DFT results

ZrPtZn2 [F-43m, #216] | r2SCAN | CIELAB lightness 75 | CIE a* 6 | CIE b* 1 | C* 6
CaYPt4 [F-43m, #216] | r2SCAN | CIELAB lightness 79 | CIE a* -2 | CIE b* -2 | C* 3